Calculated properties

* Na$_4$GaBr$_5$ (#87): LAK hole mass (harmonic mean over directions) 0.657 m_e
* Li$_2$NaInI$_4$ (#10): LDA hole mass (harmonic mean over directions) 0.717 m_e
* SrCaNBr (#166): r²SCAN (remark: doubtful) hole mass (harmonic mean over directions) 3.765 m_e
* ZrSnPtS$_6$ (#8): r2SCAN+D3(BJ) hole mass (harmonic mean over directions) 0.879 m_e
* AgCdAsS$_4$ (#82): AM05 (remark: doubtful) hole mass (harmonic mean over directions) 0.525 m_e
* Rb2TeBr4 (I4/mmm): r²SCAN (remark: doubtful) hole mass (harmonic mean over directions) 6.467 m_e
* GaBiIn$_2$S$_6$ (#8): r2SCAN+rVV10 hole mass (harmonic mean over directions) 0.852 m_e
* RbHI$_2$ (#15): r2SCAN+rVV10 hole mass (harmonic mean over directions) 0.850 m_e
* Bi$_4$SSe$_3$Te$_2$ (#160): PBEsol+D3(BJ) hole mass (harmonic mean over directions) 0.549 m_e
* In2Al4AsSb5 (P3m1): mBEEF (remark: doubtful: the gap is so narrow that the bands may be inverted) hole mass (harmonic mean over directions) 0.138 m_e
* Rb$_2$SrSnPbSe$_4$ (#8): GGA-PBEsol (remark: doubtful) hole mass (harmonic mean over directions) 0.732 m_e
* Sc$_3$Y$_2$N$_5$ (#139): MGGAC hole mass (harmonic mean over directions) 0.361 m_e